Simulation summary

Sc₈Ga₂Si (C2/m) by r2SCAN -> plasma frequency 1.61 eV, rms Fermi velocity 1.86 ×10⁵ m/s, resistivity times mean free path 38.6 ×10⁻¹⁶ Ω m², lowest plasma frequency 1.43 eV, highest plasma frequency 1.78 eV, resistivity times mean free path along best axis 32.7 ×10⁻¹⁶ Ω m²